Simulation summary

Crystal & Space group & Method & Net moment [μB/atom] \\
\hline
AlTh$_{2}$GeTe$_{2}$ & Immm & r2SCAN & 0.00 \\